Calculated properties

* Fd-3m Ge(110) on I-42d CuGaSe2(110): r²SCAN+rVV10 work of separation 1.61 J/m², shortest distance across 2.30 Å, interface dipole 0.0405 eV
* I41/amd HfSiO4(100) on I-42d CuInSe2(101): r²SCAN+rVV10 with HSE06 band edges valence offset (film less substrate) -3.62 eV, conduction offset (film less substrate) 2.93 eV
* β-Al0.25Ga1.75O3/β-AlIn0.5Ga0.5O3 on β-Al0.25Ga1.75O3(010): a dielectric-dependent hybrid + spin-orbit coupling (remark: this method failed a lab check: barrier for holes) hole barrier from the first layer into the second 0.0824 eV
* Im-3m Ta(110) on I-42d ZnSiAs2(101): r²SCAN+rVV10 with HSE06 band edges (remark: this method failed a lab check: a barrier's change between two metals on one substrate) electron barrier 1.03 eV, hole barrier 0.659 eV
* HfB₂(101̄1) [P6/mmm] deposited on AlTi₄N₃(0001) [P6₃/mmc]: r²SCAN+rVV10 work of separation 4.38 J/m², shortest distance across 2.18 Å, contact potential -0.527 eV
* HfSi on top of AlAs(001): r²SCAN with HSE06 band edges (remark: this method failed a lab check: a barrier's change between two contacts on one III–V crystal; this method failed a lab check: a barrier's change between two nitrides or other such compounds on Si or Ge) electron barrier 1.02 eV, hole barrier 0.972 eV
* Nb on top of Ge(001): r²SCAN interface energy 0.344 J/m²
* W(100) [Pm3̄n] deposited on Ca₂ZnN₂(001) [I4/mmm]: r²SCAN+rVV10 (remark: this method failed a lab check: work of separation) work of separation 2.98 J/m²